Within LDA, GaInAsBi in P3m1, no. 156 (in the unit cell of GaInAsSb) is found to have a mean nearest-neighbour (NN) spacing of 2.516 Å and a mean distance d_avg of the 4 nearest atoms from the Bi site of 2.686 Å.